Calculated properties

Task: estimate the HSE result for oxygen vacancy in amorphous InGaZnO4 (cooling rate 270 K/ps) (mean across sites) (remark: a learned potential made the glass; probably too shallow; leaves out levels buried in the valence band, so may be too shallow; some of its traps are shallow in r2SCAN, and may ionise in a larger cell).
Answer: occupied defect Kohn–Sham eigenvalue relative to the CBM, charge 0 -1.39 eV

Q: What does r2SCAN + defect scattering theory give for a vacant calcium site (Va_Ca) in calcium monosilicide (Cmcm, orthorhombic) (remark: not checked against measurements)?
A: The orientationally averaged specific residual resistivity (dilute limit) is 33.6 μΩ cm per at.%, the a-axis residual resistivity per atomic percent in the dilute limit is 34.7 μΩ cm per at.%, the b-axis residual resistivity per atomic percent in the dilute limit is 46.5 μΩ cm per at.% and the Δρ_0,c per at.% in the dilute limit is 19.6 μΩ cm per at.%.

Task: estimate the GGA-PBEsol result for Ti at the coincidence interface of Cu(111) with bcc Ta(110) (Γ = 1/0.78 atoms/nm², 14:10 interface supercell, twisted by 10.2°, Ta lattice strained 3.1% and -2.7%) (remark: the same calculation in r2SCAN missed its lab check; an idealized interface, with no sites tried inside the Ta; the conductor would break within itself first).
Answer: ΔW_sep per solute atom (Rice-Wang), solute on the Cu fracture surface, negative for embrittlement 0.20 eV

Q: What does ωB97M-V//ωB97X-D3(BJ) give for gaseous RuF2(CO)2 (name: dicarbonyldifluororuthenium) (remark: a ground state's spin is unsure)?
A: The electronic energy of the triplet state with respect to the singlet state is 0.13 eV.

Task: estimate the rev-vdW-DF2//r2SCAN+rVV10 result for (2,4-dimethylpentadienyl)(ethylcyclopentadienyl)ruthenium adsorbed on a full inhibitor layer of acetylacetone (enol) (bound by Hacac → C5H7O2* + ½ H2; 2.5 per nm²) on Ru(0001) (clean surface) (in-plane cell area 1.57 nm²) (remark: not checked against measurements).
Answer: adsorption energy for molecular (undissociated) adsorption, negative if favourable -0.86 eV

Q: What does B3LYP-D4/C-PCM give for the first transition state in the aqueous cleavage of the Si-N bond of SiF3-NHSiH3 (a cluster model of silicon nitride) by F⁻ (3 further explicit waters, etchant at 1 mol/L, associative path; at this point: Si-F forms) (remark: the vibrations don't confirm a saddle)?
A: The Si–N distance to the leaving group is 1.661 Å, the imaginary-mode frequency ν_i (magnitude) is 27 1/cm, the Si-F distance (forming bond) is 3.151 Å and the ∠(forming bond, bond to LG) is 61 °.

Task: estimate the PBE0-D3(BJ) result for the gas-phase reaction [VPh4]2 → 2 VPh4 (remark: not checked against measurements; a ground state's spin is unsure; the dimer is a loose pair).
Answer: dissociation enthalpy at 298 K 61.7 kJ/mol and ΔS_rxn at 298 K and 1 bar 238 J/(mol K)

Q: What does GGA-PBEsol give for non-polar orthorhombic HfO2 (space group Pbcn) (in-plane lattice fixed to the polar phase's (101) plane at +1% biaxial strain, most stable orientation of this phase) (remark: not checked against measurements)?
A: The relative energy (polar Pca2_1 film = 0) is 71.4 meV per formula unit.